Calculations on TaRh3 [P63/mmc] (on the lattice of TaCo3) with SevenNet-0 (machine-learned potential) yield a second-order elastic constant C44 of 57.02 GPa, a polycrystalline Poisson's ratio ν (Hill average) of 0.469, a polycrystalline longitudinal elastic wave velocity v_l of 8.987 km s⁻¹, a transverse elastic wave velocity in the polycrystal of 2.160 km s⁻¹ and a Debye characteristic temperature from elastic data of 321.0 K.